First-principles data

Within HSE, C_Si near the interface of SiO$_{2}$ with the polar (0001) and (000-1) faces of 4H-SiC (4.9 Å into amorphous SiO$_{2}$ from interface 1 (Si face, (0001), of 4H-SiC), site bonded to 4 O) (remark: one site in one model) is found to have a total spin magnetisation in charge state 0 of 0.00 μB, a shortest bond distance from the C atom, to a neighbouring O, charge state 0 of 1.374 Å and a net atomic charge on the C atom from IAO population analysis, charge state 0 of 0.81 e.